DFT results

When adsorbed SiCl3OCH3 on ZrSi2(021) (axes c < a < b) with Si termination is calculated with rev-vdW-DF2 (remark: an adsorbed state has a lower form, perhaps behind a barrier), the C-H bond length within the adsorbate is 1.10 Å, the C-O bond length within the adsorbate is 1.44 Å, the O-Si bond length within the adsorbate is 1.62 Å and the longest Si-Cl bond length within the adsorbate is 2.05 Å.

We ran rev-vdW-DF2 on Ru(chd)(CO)3 adsorbed on Al-terminated RuAl(100) precovered with 22.3 Ru per nm² (1.61 nm² cell, chd: 1,3-cyclohexadiene) (remark: the surface itself rearranges; the layer rearranges into a higher form than its reference, and a lower one may exist; an adsorbate's ring lies on the surface, and has nearly left its metal; it may split as it lands; the search may have missed a lower arrangement of the layer) and found that its C-H bond length within the adsorbate is 1.19 Å and its longest C-O bond length within the adsorbate is 1.32 Å.

We ran rev-vdW-DF2 on AlH(CH3)I on θ-CuAl2(101), Al/Cu termination and found that its C-H bond length within the adsorbate is 1.10 Å, its Al-H bond length within the adsorbate is 1.72 Å and its Al-I bond length within the adsorbate is 2.90 Å.